First-principles data

transition-state theory on PBEsol predicts that one W adatom on the Rh(111) surface biaxially compressed by 3% (remark: not checked against measurements) has a site-to-site jump frequency per path along the easiest direction at 25 °C of 1.7e+06 s⁻¹, a site-to-site jump frequency per path along the easiest direction at 100 °C of 3.1e+07 s⁻¹, a site-to-site jump frequency per path along the easiest direction at 250 °C of 8.3e+08 s⁻¹ and a site-to-site jump frequency per path along the easiest direction at 400 °C of 5.2e+09 s⁻¹.

r²SCAN on HSE06 geometries predicts that Cu incorporated on the Sn sublattice in cassiterite (O₂Sn) (charge 0, spin 3/2, about C2v symmetry, nucleus: Sn with 6 O at 2.05 to 2.08 Å, 3.69 Å from the atom with the most spin, mean of 4 alike) (remark: the ground state is unsure) has an integrated spin magnetization in the atom's Voronoi volume of 0.001 electrons.

r²SCAN ΔSCF gives an O atom (bonded to 1 Ti at 2.04 Å and 2 Hf at 2.04 to 2.08 Å; 2.4 Å from the defect's centre; 2.2 Å into the amorphous HfO2 from the electrode's outer plane) at interstitial H (0.9 Å outside the electrode's outer plane) in a stack of HfO₂ (amorphous) contacted on both sides by Ti₃AlC(001) (remark: atoms' shifts narrowly missed their lab check; one small model of the interface; the stack's own moments are left out; the oxide's binding energies are probably too high) a Fermi-level-referenced O 1s binding energy (calibrated with one measured line) of 531.08 eV.

DFT-r2SCAN gives S incorporated on the N sublattice complexed with Zn incorporated on the Al sublattice in 2H-AlN (most favourable atomic arrangement for each defect charge) (remark: not checked against measurements) a relaxation volume in charge state +1 with the Fermi level at the valence band maximum of 14.7 Å3, an Ω_rel for q = +1 with EF at the conduction-band minimum of 21.5 Å3, a sensitivity of the defect formation energy to biaxial tensile strain in the (001) plane, charge state +1, electron chemical potential at the VBM of -253 meV/%, a rate of change of the formation energy with uniaxial-stress tensile strain along [100], q = +1, Fermi energy at the valence band edge, lowest value over orientations of -103 meV/% and a maximum strain derivative of the defect formation energy over orientations, uniaxial tension along [100], charge state +1, Fermi level at the VBM of -84 meV/%.

harmonic transition-state theory on rev-vdW-DF2 predicts that the MoCl₄* → MoCl₃* + Cl* step on Si-terminated Mo₃Si(110) at a N(CH₃)₂ precoverage of 3.7 nm⁻² (in-plane cell area 1.35 nm²) (remark: this method missed its lab check on clean surfaces' barriers; the layer rearranges into a higher form than its reference, and a lower one may exist; the search may have missed a lower arrangement of the layer; may be too fast, as any rise to the separated fragments isn't counted) has a lg(k_fwd/s⁻¹) at 200 °C of 7.5, a lg(k_fwd/s⁻¹) at 300 °C of 8.5, a lg(k_fwd/s⁻¹) at 400 °C of 9.2 and a log10(reaction probability per collision from the gas) at 300 °C, site blocking by the layer ignored of 0.0.

DFT-HSE06 predicts that near-interface nitrogen vacancy in a-Al₂O₃/a-Si₃N₄ (3-coordinated site (all Si) in amorphous Si₃N₄, 5.2 Å away from interface 2) (remark: one site in one model; a metastable level; not converged with the cell's size; this method missed its lab check; includes rebonding) has a vertical CTL (-3 → -2) referenced to the VBM of a-Si₃N₄ of 1.76 eV, an E_rel (q: -3 → -2, after the vertical transition) of 0.41 eV and a configuration-coordinate difference ΔQ between the -2 and -3 charge states of 7.0 amu^½ Å.

DFT (LDA) predicts that a bilayer of HfSSe (S-Hf-Se from the bottom) in AbC CaB stacking (sites lettered from the bottom, anions in capitals) (remark: not checked against measurements) has an E − E(AbC AbC) of 76.13 meV per unit cell, a d_int (distance between the layers' facing atomic planes) of 3.454 Å and a potential step ΔV (upper minus lower vacuum) of -131.6 mV.

LC-ωPBE-D3(BJ)/SMD//B3LYP-D4 predicts that HF₂⁻-mediated Ti–O bond cleavage in the Ti(OH)₃-OSi(OH)₃ cluster model of titanium silicate in aqueous solution (extra explicit waters: 3, etchant: 1 M, path: new group binds to the metal first) (remark: this method missed its lab check; the metal has fewer neighbors than in many solids, so may react far more easily than its film; the metal may hold too few waters; ωB97M-V's barriers on metals are below measured ones; forms with a further bridge, which can be much lower, were left out) has a ΔG‡(25 °C, largest rise from reactants or any earlier minimum) of 22.1 kJ mol⁻¹ and a lg(k/s⁻¹) per bond from Eyring theory at 25 °C and c(etchant) = 1 mol/L of 8.9.

DFT-r2SCAN gives (111) cleavage with Cr replacing Ir atoms at the fracture plane in Ir (Fm3̄m) (3.91 Cr atoms/nm² (1 per 4 primitive surface cells), charge-neutral supercell, cleaved between atomic layers 2.22 Å apart) (remark: this method missed its lab check; r2SCAN probably overstates the clean faces' magnetism) a change in relaxed work of separation per Cr atom (bulk-to-surface segregation energy, negative if embrittling) of 0.28 eV and a relaxed (W_sep − W_sep,pure)/W_sep,pure of 3.5 %.

r²SCAN+rVV10 gives Ti substituting for Ni at the coincidence interface of NiAl(110) with two sheets of graphene (most compressed Ni site, substitutional, solute density 1 per 1.04 nm², matching ratio 9:20 surface cells, θ = 30°, graphene strain of 0.8% and -1.2%) (remark: not checked against measurements; an idealized interface, with no sites tried inside the graphene) a segregation energy from substitutional solution in the NiAl bulk (negative when the solute is bound) of -0.45 eV.

optB86b-vdW on r²SCAN geometries gives Cr incorporated on the Ru sublattice in RuSi (Pm3̄m) (remark: not checked against measurements; may not be converged with the cell's size) a dissolution energy of Cr with elemental bulk Cr and Ru as reference states of 0.77 eV.

CCSD(T)//ωB97X-D3(BJ) predicts that the gas-phase protolysis MoO2Br2 + CH3CH2OH → MoO2(CH3CH2O)Br + HBr (remark: the same calculation in ωB97M-V missed its lab check on transition metals' reaction enthalpies) has an enthalpy of reaction at 298 K of 7.7 kJ mol⁻¹.

RPBE predicts that Cl diffusion in bulk hcp Ru (remark: the same calculation in r2SCAN missed its lab check) has a migration barrier of the Cl_Ru–V_Ru complex of 2.73 eV and a migration barrier of the Cl interstitial or interstitialcy of 0.82 eV.

r²SCAN+rVV10 predicts that the band of the bend of OH bonded to two Hf (the higher in wavenumber of 2 such; one mode per cell) at the reacting site before the step O-H* + O-MoO2Cl* → (O)2MoO2* + HCl (earlier: MoO2Cl2 binds at O-H and loses Cl as HCl) on hydroxylated m-HfO₂(001) surface at a bridging OH coverage of 7.6 nm⁻² (in-plane cell area of 1.1 nm²) (remark: such values missed their lab check in r2SCAN+rVV10) has an ω_harm of 1219 cm⁻¹ and a harmonic frequency with H replaced by D of 880 cm⁻¹.

DD-PBE0 on HSE06 geometries gives Al incorporated on the Zr sublattice complexed with N incorporated on the O sublattice in HfO₄Zr (Pc) (polar orthorhombic phase, Hf and Zr in alternate (001) planes, charge +3, spin 1/2, on the O site with 1 Hf and 2 Zr at a mean 2.11 Å, about C1 symmetry, nucleus: O with 1 N at 1.32 Å, 1 Zr at 2.17 Å and 1 Hf at 2.51 Å, 1.32 Å from the atom with the most spin) a ¹⁷O Fermi contact term of -20.7 MHz, a ¹⁷O anisotropic HFCC A_aniso (A∥ = A_iso + 2A_aniso) of -40.6 MHz, a nuclear quadrupole coupling constant of ¹⁷O of -11.5 MHz and an integrated spin magnetization in the atom's Voronoi volume of 0.225 electrons.

r²SCAN+rVV10 on rev-vdW-DF2 geometries predicts that an ordered monolayer of the sulfonic acid C8H18O3S (R-SO3H → RSO3* + H*, R = octyl, H* on a surface anion) on uncoated wurtzite-phase ZnO (101̄0) (surface density 2.98 molecules per nm², 1 in each cell) (remark: not checked against measurements) has a ΔE_rxn per molecule (vs uncoated surface + gas, negative if favourable) of -3.60 eV.

DFT-r2SCAN gives Be incorporated on the Ga sublattice complexed with an interstitial F atom in hexagonal GaN (charge -1, Cs symmetry, local vibrational mode: the 6th highest of 7, in a phonon gap) a fraction of the mode's kinetic energy localized on the defect's Be atom of 0.46, a fraction of the mode's kinetic energy on one N atom 1.79 Å from the defect Be atom of 0.14, a fraction of the mode's kinetic energy on one N atom 1.80 Å from the defect Be atom of 0.11, a fraction of the mode's kinetic energy on one N atom 1.81 Å from the defect Be atom of 0.07, a fraction of the mode's kinetic energy localized on the defect's F atom of 0.05 and a kinetic energy fraction of the mode localized on a Ga neighbor at 2.50 Å from the defect F of 0.02.

rev-vdW-DF2 gives the reaction Hf(N(CH3)2)2(NH2)(Cp)* → Hf(HN(CH3)2)(N(CH3)2)Cp(NH)* on Hf/N-terminated HfN(100) (remark: this method puts whole depositions too far uphill) a ΔrE for separately adsorbed species of 0.90 eV.

DD-PBE0 on HSE06 geometries predicts that vanadium incorporated on the Zr sublattice in monoclinic O₂Zr (charge +2, spin 1/2, about C1 symmetry, nucleus: Zr with 7 O at 2.01 to 2.32 Å, 2.15 Å from the atom with the most spin) (remark: not checked against measurements; a lower, rearranged state exists) has an e²qQ/h (⁹¹Zr) of -25.9 MHz.

LAK on r²SCAN geometries gives a Zn atom (bonded to 4 O and 1 H; to 4 O without the defect; 1.87 Å from the defect) at an O vacancy with one H 2.5 Å away (charge -1; as H on metal; the missing O was bonded to 2 Ga and 2 Zn; the metals nearest to the vacant site are Zn at 1.6 Å, Ga at 2.1 Å, Ga at 2.2 Å, Zn at 2.4 Å and Ga at 3.6 Å) in amorphous gallium-zinc oxide (2:1 Ga:Zn) (remark: such values missed their lab check; a learned potential made the glass; metals trap two of the electrons) a ⁶⁷Zn quadrupole coupling constant (C_Q) of -14.9 MHz.

DFT-r2SCAN predicts that an In atom (with a share of the trapped electrons; neighbours O at 2.11, 2.21, 2.21 and 2.57 Å; nearest metal Zn at 2.55 Å; 3.24 Å from the defect) at interstitial H (charge -1; as a hydroxyl; nearest metals Zn at 2.4 Å, Zn at 2.4 Å, Zn at 2.7 Å, Zn at 2.7 Å and Zn at 3.0 Å) in amorphous indium-zinc oxide (1:5 In:Zn) (remark: such values missed their lab check, which had only other elements; a learned potential made the glass; it may ionize in a larger cell; metals trap two of the electrons, and in HSE06 such forms are almost never as stable as charge +1; includes a lasting rearrangement of the glass) has a QCC C_Q for In-115 of -311 MHz and a η (EFG) of 0.55.

r²SCAN with HSE06 band edges gives W incorporated on the Al sublattice in Al₃GaP₄ (P4̄3m) (ordered alloy) (remark: spin-orbit coupling matters here, and is left out; less sure for a partly filled d or f shell; a charge may not be stable) a trap level Et − Ev (+/2+) of 0.14 eV and a trap depth Ec − Et (+/2+) of 2.17 eV.

r²SCAN+rVV10//rev-vdW-DF2 gives the reaction TiCp2* → Ti(Cp)* + (Cp)* on Si/Ti-terminated C54-TiSi2(131) (axes a < b < c) (remark: the same calculation in rev-vdW-DF2 missed its lab check; an adsorbate's ring lies on the surface, and has nearly left its metal) an intrinsic activation energy of the surface step, from the adsorbed reactant of 0.84 eV.

DFT-HSE06 gives substitutional Ga complexed with substitutional Ga in Ge-I (total magnetic moment 1 μB for q = -1 and 0 μB for q = -2) (remark: the pair isn't bound at some charges; the carrier changes its orbital on the way; from an extrapolated curve; such barriers missed their lab check, and real ones can be far lower) a classical e⁻ capture barrier (CCD curve crossing, q_initial = -1) of 0.19 eV, an electron capture barrier from Marcus theory (initial charge state -1) of 0.34 eV and an activation barrier for capture of a hole at charge -2, Marcus model of 0.01 eV.

r²SCAN with semicore states predicts that a Ga atom (bonded to 4 O at 1.82 to 1.90 Å) (the lower in coupling of 2 such) in amorphous gallium-zinc oxide (1:1 Ga:Zn) (no defects, quench #6) (remark: such values missed their lab check; a learned potential made the glass) has a ⁷¹Ga quadrupolar coupling constant C_Q of -14.9 MHz.

DFT-r2SCAN predicts that an H atom (neighbours In at 1.92 Å (which has 5 O), In at 1.94 Å (5 O), In at 2.43 Å (6 O); nearest O at 2.44 and 2.58 Å) at interstitial H (charge -1; as H on metal; nearest metals In at 1.9 Å, In at 1.9 Å, In at 2.4 Å, In at 3.1 Å and In at 3.2 Å) in amorphous In-Ga oxide (In:Ga = 3:1) (remark: such values missed their lab check, which had only other elements; a learned potential made the glass; usually not the lowest form at this charge) has a quadrupolar coupling C_Q(²H) of 0.049 MHz and a η (EFG) of 0.41.

r²SCAN+rVV10 predicts that C₂H₆ adsorbed on the clean Ta(110) surface (not dissociated, surface concentration 0.81E14 cm-2) (remark: this method missed its lab check) has an adsorption energy, defined as E(adsorbate/surface) − E(surface) − E(free adsorbate) of -0.25 eV.

DFT-r2SCAN predicts that an interstitial H atom complexed with the O self-interstitial in bixbyite In₂O₃ (total magnetization (μB): 0 for q = +1, 1 for q = 0, metastable minimum for q = +1) (remark: one charge is never the lowest (negative U); one vibration describes it poorly; from an extrapolated curve; such values missed their lab check) has a Huang–Rhys factor for lattice relaxation after the charge-state change 0 → +1, evaluated in charge state +1 of 36 and a Huang–Rhys factor for lattice relaxation after the charge-state change +1 → 0, evaluated in charge state 0 of 110.

r²SCAN+rVV10 predicts that the etch step (*N)2(*NH)SiF + HF(g) → (*N)2SiF2···*NH2 (HF adding across the Si-N back bond (to *NH), with a neighbouring group of the surface as the proton's relay) on β-Si3N4(0001) with 6.0 NH2 and 6.0 NH per nm² (1.50 nm² cell) (remark: this method missed its lab check on barriers; a higher saddle may lie on the way; other bonds change too) has an energy barrier from the adsorbed state of 1.33 eV and a transition-state energy relative to the separated reactants of 0.51 eV.

r²SCAN+rVV10 predicts that the reaction Si-CH3 + HBr → Si-Br + CH4 of one molecule with one Si-CH3 bond in porous carbon-doped oxide (SiCOH) with a methyl-to-silicon ratio of 2:3 (Si₂₇C₁₈O₄₅H₅₄ supercell) (at one 1.84 Å bond picked for a low product, with the attacked Si bonded to 3 O and 1 C, and the leaving C to 3 H and 1 Si at angles of 110°, 111° and 111° to the bond, in the product) (remark: the glass is a bond-switching model) has a Bader charge on the attacked Si atom of 3.15 e and a Bader charge on the Br atom of the molecule of -0.73 e.

r²SCAN with semicore states gives an O atom (bonded to 1 In, 2 Ga and 1 Zn at 1.87 to 2.25 Å) in a-InGaZnO (In:Ga:Zn = 1:2:1) (no defects, quench #6) (remark: such values missed their lab check; a learned potential made the glass) a nuclear quadrupole coupling constant C_Q of ¹⁷O of 1.64 MHz.

rev-vdW-DF2 predicts that the surface reaction SiI₂(a) → SiI(a) + I(a) on the Si termination of hexagonal MoSi₂(101̄1) (remark: this method missed its lab check) has an energy of the activated complex relative to the reactant in the gas phase of -2.63 eV.